We ran r2SCAN+U+rVV10 on WBrCl3 (P-1) and found that its formation energy is -0.86 eV per atom. We ran r2SCAN+rVV10 on RaAg2SnS4 (I222) and found that its formation energy is -0.91 eV per atom. We ran r2SCAN+U+rVV10 on MnCrI4 (C2/m) and found that its formation energy is -0.69 eV per atom. We ran r2SCAN+rVV10 on KRaAsS4 (P2_1/m) and found that its formation energy is -1.20 eV per atom. We ran r2SCAN+rVV10 on Ba4N2IBr (R-3m) and found that its formation energy is -1.40 eV per atom. We ran r²SCAN on U3Fe2Ge7 (Cmmm) and found that its formation energy is -0.31 eV per atom. When (NH4)2Zn5(HPO3)6·4H2O (P-1) is calculated with r2SCAN+rVV10, the formation energy is -1.40 eV per atom. When InSbI4 (C2/m) is calculated with r2SCAN+rVV10, the formation energy is -0.36 eV per atom. When AcTcO4F2 (P1) is calculated with r²SCAN, the formation energy is -2.76 eV per atom. We ran r²SCAN on Hf6PdC4 (Cmcm) and found that its formation energy is -0.96 eV per atom. When C13H7Cl2FO2 (P21) is calculated with r2SCAN+rVV10, the formation energy is -0.24 eV per atom. When CsRb2NpCl8 (P2/m) is calculated with r2SCAN+rVV10, the formation energy is -2.07 eV per atom. We ran r2SCAN+U+rVV10 on Cs2CuMnCl6 (P4/nmm) and found that its formation energy is -1.69 eV per atom. We ran r²SCAN on Ni2IrZn8 (C2/m) and found that its formation energy is -0.20 eV per atom. When Ba3Ag9Zn2 (Immm) is calculated with r²SCAN, the formation energy is -0.18 eV per atom. When AuSe6Br2 (P-1) is calculated with r2SCAN+rVV10, the formation energy is -0.06 eV per atom. We ran r2SCAN+rVV10 on Hg2Te2Cl (P-1) and found that its formation energy is -0.36 eV per atom. When Pd3Au (Pmmn) is calculated with r²SCAN, the formation energy is -0.03 eV per atom. We ran r²SCAN on Y3ScZn2 (Pmc2_1) and found that its formation energy is -0.27 eV per atom. We ran r²SCAN on Na2Cr2VSe6 (C2/m) and found that its formation energy is -1.01 eV per atom. When MgIn2Te4 (I-42m) is calculated with r2SCAN+rVV10, the formation energy is -0.60 eV per atom. We ran r²SCAN on MnPt4Zn5 (Pmma) and found that its formation energy is -0.50 eV per atom. We ran r2SCAN+rVV10 on KTl2TbCl6 (P2_1/c) and found that its formation energy is -2.05 eV per atom. When MgHf3Co4 (R-3m) is calculated with r²SCAN, the formation energy is -0.30 eV per atom.